Simulation summary

The reaction Mo(PhEt)2 → Mo(PhEt)* + PhEt (Mo(PhEt)2 = bis(ethylbenzene)molybdenum) on α-cristobalite SiO2(101) surface with 4.9 Si-H groups per nm² (1.63 nm² cell, gas at 10 Pa) was studied in transition-state theory on optB88-vdW//r2SCAN+rVV10 (remark: r2SCAN+rVV10 missed its lab check on sticking probabilities; a lower path may exist; from a constrained structure, not a true saddle; with estimated vibrations), where its log10 of the net turnover frequency in s⁻¹ at 150 °C, neglecting competing reactions equals -20.9, its log10 of the net turnover frequency in s⁻¹ at 250 °C, neglecting competing reactions equals -17.0, its log10 of the net turnover frequency in s⁻¹ at 350 °C, neglecting competing reactions equals -14.3 and its log10 of the net turnover frequency in s⁻¹ at 450 °C, neglecting competing reactions equals -12.3.
Hf(NO3)4 adsorbed on a full inhibitor layer of (dimethylamino)trimethylsilane (bound by SiMe3(NMe2) + H* → SiC3H9* + C2H7N; 2.5 per nm²) on amorphous HfO2 with 6.7 OH per nm² (1.19 nm² cell) was studied in r2SCAN+rVV10 (remark: it binds more strongly between the inhibitors; one patch of a glass that a learned potential made), where its shortest adsorbate–surface O–H distance (O of the adsorbate, H of the surface) equals 2.37 Å, its height of the precursor's Hf relative to the undisturbed layer's topmost non-H atom equals 0.9 Å and its net QTAIM (Bader) charge of the adsorbed species equals -0.05 e.
The reaction HfCp(OMe)3 → Hf(C5H5)(OMe)2* + OMe* (HfCp(OMe)3 = (cyclopentadienyl)trimethoxohafnium) at a full inhibitor layer of butanethiol (bound by BuSH → C4H9S* + ½ H2; 6.1 per nm²) on bare Cu(111) (1.48 nm² cell, gas at 10 Pa) was studied in transition-state theory on rev-vdW-DF2//r2SCAN+rVV10 (remark: not checked against measurements; a surface atom is drawn up, over an unknown barrier; from a constrained structure, not a true saddle; with estimated vibrations), where its log k (base 10, k in s⁻¹) for the surface reaction from the adsorbed state at 250 °C equals -27.8.
Bis(cyclopentadienyl)nickel adsorbed on a full inhibitor layer of aniline (bound by aniline → C6H6N* + ½ H2; 4.5 per nm²) on bare TiN(100) (1.78 nm² cell, gas at 10 Pa) was studied in transition-state theory on r2SCAN+rVV10 (remark: not checked against measurements; its electronic state is in doubt; with estimated vibrations), where its base-10 logarithm of the equilibrium fractional coverage of the intact adsorbate at 250 °C, without reactions equals -8.8.
Within optB88-vdW//r2SCAN+rVV10, the reaction [C8H17O3P]H* + HfCp(NMe2)3 → [C8H17O3P]Hf(C5H5)(NMe2)2* + HNMe2 (HfCp(NMe2)3 = (cyclopentadienyl)tris(dimethylamido)hafnium) at a full inhibitor layer of octylphosphonic acid (bound by OctPO3H2 → PC8H18O3* + ½ H2; 5.7 per nm²), less one molecule per cell, on bare Ru(0001) (1.57 nm² cell) (remark: not checked against measurements; from a constrained structure, not a true saddle; the reference layer relaxed to a lower form) is found to have an apparent activation energy relative to the separated reactants of 6.20 eV and an E_TS − E_IS, with the adsorbed state as initial state (IS) of 7.21 eV.
Within rev-vdW-DF2//r2SCAN+rVV10, HfCl4 adsorbed on a full inhibitor layer of (tert-butyl)(dimethylamino)dimethylsilane (bound by SiMe2(tBu)(NMe2) → SiC8H20N* + ½ H2; 2.0 per nm²), less one molecule per cell, on clean (110) facet of W (1.48 nm² cell) (remark: not checked against measurements) is found to have a molecular E_ads, negative for exothermic adsorption of -3.01 eV.